Compound  Space group  System  Functional  Remark  Result  experiment
ThTa2O7  C2/m  -  G₀W₀@r²SCAN  or more  electron mass by G0W0, in the heaviest direction 50 mₑ  -
monoclinic YCuTe$_2$  No. 10  -  AMSET without the carriers' screening of phonons (r²SCAN's bands fitted to HSE06's, with spin-orbit coupling)  -  mobility of electrons at 600 K by AMSET 45 cm²/(V s); peak power factor with electrons at 600 K by AMSET 7.1 μW/(cm K²); Seebeck coefficient with 10¹⁹ electrons per cm³ at 600 K by AMSET -262 μV/K; peak figure of merit with electrons at 600 K for an assumed lattice 0.28; mobility of electrons at 600 K by AMSET along the second-best axis 36 cm²/(V s); rate at which polar phonons scatter electrons in the pure crystal at 600 K 98.6 per ps  -
Ba2SrTeO6  R-3  -  r²SCAN  -  static dielectric constant 16  -
CdS  P63mc  -  HSE06  -  lattice thermal conductivity along a at 300 K by the Boltzmann equation in HSE06 13.08 W/(m K); lattice thermal conductivity along b at 300 K by the Boltzmann equation in HSE06 13.08 W/(m K); lattice thermal conductivity along c at 300 K by the Boltzmann equation in HSE06 11.00 W/(m K); free path beyond which half of the heat is carried at 300 K by the Boltzmann equation in HSE06 143.9 nm; mean lattice thermal conductivity with one isotope of each element at 300 K by the Boltzmann equation in HSE06 12.92 W/(m K); share of the heat-carrying phonons' scattering that is by four-phonon collisions at 300 K by the Boltzmann equation in HSE06 27.1 %  CdS (greenockite, P63mc): thermal conductivity 14 W/(m K) (in the basal plane), thermal conductivity 16 W/(m K) (along c)
AgZn2InTe4  I-42m  -  AMSET without the carriers' screening of phonons (r²SCAN's bands fitted to HSE06's, with spin-orbit coupling)  -  share of polar phonons in the pure crystal's scattering of holes at 600 K 93 %; ratio of the best axis's peak power factor with holes at 600 K by AMSET to the worst axis's at that doping 1.0; peak power factor with holes at 600 K by AMSET along the best axis 14.7 μW/(cm K²); conductivity with 10¹⁹ holes per cm³ at 600 K by AMSET 52 S/cm; mobility with 10¹⁹ holes per cm³ at 600 K by AMSET 32 cm²/(V s)  -
orthorhombic Cd$_2$ZnS$_3$  No. 36  temperature: 300  r²SCAN  -  lattice thermal conductivity along c at 300 K by the Boltzmann equation in r2SCAN 9.33 W/(m K); rise in the lattice thermal conductivity in r2SCAN at 300 K with one isotope of each element 3.53 %  -
orthorhombic NiCu$_3$  No. 65  (112) surface  r²SCAN  -  surface energy 1.8 J/m2  -
orthorhombic Cu$_2$HgSiTe$_2$Se$_2$  No. 42  -  r²SCAN+rVV10  -  volume 25 Å³/atom  -
MnAu8  I4/mmm  (110) surface  r²SCAN+rVV10  -  surface energy 1.3 J/m2  -
monoclinic Hg$_3$SbI$_2$Cl  No. 6  -  HSE06  -  assured complexity factor of the holes in HSE06 2.8; assured density-of-states mass of the holes in HSE06 0.59 mₑ; complexity factor of the electrons in HSE06 1.5; electron mass in HSE06, in the lightest direction 0.08 mₑ; electron mass in HSE06, in the heaviest direction 0.59 mₑ; least vertical distance from the electrons' band to the next, near its edge, in HSE06 0.54 eV  -
rhombohedral Sc$_2$GeTe  No. 166  temperature: 300, mass of: Te, mass: 18.0  Boltzmann equation in r²SCAN, with Te's mass set to 18  -  mean width of the phonons, as a share of their frequency, at 300 K by the Boltzmann equation in r2SCAN, with one element's mass changed 0.64 %; share of the lattice thermal conductivity that is tunnelling between modes at 300 K by the Boltzmann equation in r2SCAN, with one element's mass changed 0.73 %; share of the heat-carrying phonons' scattering that is by four-phonon collisions at 300 K by the Boltzmann equation in r2SCAN, with one element's mass changed 8.8 %; free path beyond which half of the heat is carried at 300 K by the Boltzmann equation in r2SCAN, with one element's mass changed 32.5 nm  -
AgS2  Pa-3  -  r²SCAN  -  theoretical band gap 0.0 eV  -
hexagonal YCu$_4$Be  No. 187  -  r²SCAN  -  phonon-limited resistivity at 300 K along the best direction in r2SCAN 12.26 μΩ cm  -
orthorhombic AlTi$_2$O$_5$  No. 63  (100) surface  r²SCAN  -  work function 3.3 eV  -
tetragonal Sc$_4$ZrN$_4$  No. 87  -  isotropic Eliashberg theory in r²SCAN  -  superconducting temperature by isotropic Eliashberg theory in r2SCAN, with any correction for spin-orbit coupling 0.0 K  -
hexagonal Bi$_2$Si$_3$O$_9$  No. 176  -  r²SCANh  -  formation energy -2.5 eV/atom  -
tetragonal Ni$_4$Cu$_3$Si  No. 139  -  G₀W₀@r²SCAN  -  lifetime of electrons at 2 eV by G0W0 7.1 fs; inelastic mean free path of electrons at 2 eV by G0W0 6.6 nm; inelastic mean free path of electrons at 5 eV by G0W0 1.6 nm; lifetime of holes at 2 eV by G0W0 2.5 fs; inelastic mean free path of holes at 2 eV by G0W0 0.3 nm  -
4H-ZnS  P63mc  -  G₀W₀@r²SCAN (with r²SCAN's spin-orbit coupling added)  -  theoretical least direct gap by G0W0 with spin-orbit coupling 3.70 eV; theoretical excess of the least direct gap over the band gap by G0W0 with spin-orbit coupling 0.00 eV  -
Ga4SnSb2Te  I-4  temperature: 900, bands: hse06, carriers: electrons, doping: 19  perturbation theory (r²SCAN)  -  electronic permittivity, as AMSET was given it 15.9  -
orthorhombic Mn$_2$Co$_3$Si  No. 65  (132) surface  r²SCAN  -  work function 4.5 eV  -
hexagonal Li$_2$ZnSi  No. 194  -  r²SCAN  -  formation energy -0.3 eV/atom  -
monoclinic LiScW$_2$O$_8$  No. 15  -  r²SCAN+rVV10  -  formation energy -2.8 eV/atom  -
triclinic In$_3$AsSe$_6$  No. 2  (001) surface  r²SCAN+rVV10  -  ionization potential 5.8 eV  -
rhombohedral Ag$_3$PbF$_6$  No. 148  -  r²SCAN  -  volume 17 Å³/atom  -
rhombohedral ordered Ga$_{1.5}$Al$_{0.5}$O$_3$  No. 148  -  r²SCAN  -  density 5.90 g/cm³; energy above competing phases 21 meV/atom; cohesive energy 5.29 eV/atom  -
SrScIO6  P312  temperature: 300  r²SCAN  -  lattice thermal conductivity along c at 300 K by the Boltzmann equation in r2SCAN 4.13 W/(m K)  -
tetragonal Bi$_2$PdO$_4$  No. 130  -  phonons at Γ and the response to a field (r²SCAN)  -  static permittivity, as AMSET was given it 18.9; polar phonon's effective energy 37 meV  -
rhombohedral NaScTe$_2$  No. 166  -  r²SCAN  -  theoretical least direct gap 1.55 eV  -
orthorhombic CaYSi$_2$  No. 38  -  r²SCAN+rVV10  -  magnetic moment 0.0 μB/atom  -
orthorhombic Ca$_3$FeGe$_2$O$_8$  No. 26  -  r²SCAN+U  without LO-TO splitting  highest zone-center phonon 767 cm-1  -
inverse spinel MgGa$_2$O$_4$  No. 74  -  r²SCAN+U  -  magnetic moment 0.0 μB/atom  -
wurtzite AlP  P63mc  -  r²SCAN  -  volume 21 Å³/atom  -